r2SCAN+rVV10 with PBEsol's Born charges and ε∞ gives Ruddlesden-Popper Sr₅Ti₄O₁₃ with 1 Sr replaced by Ba per 2 formula units (stress-free, space group Amm2, the ideal Ruddlesden-Popper cell's axes a ≤ b, single domain at 0 K and fixed strain) (remark: this method missed its lab check; a very soft mode makes the permittivity uncertain along one axis; functionals disagree over twofold along one direction; functionals disagree on whether it's polar; its symmetry isn't settled) a lower bound on the mean static permittivity of 970, a lower bound on the static permittivity along a of 1400, a lower bound on the static permittivity along b of 1400 and a static dielectric constant along c of 50.5.